DFT results

Formula & Space group & Theory & Net moment [μB/atom] \\
\hline
YbPdAl$_{2}$ & No. 63 & r²SCAN & 0.0 \\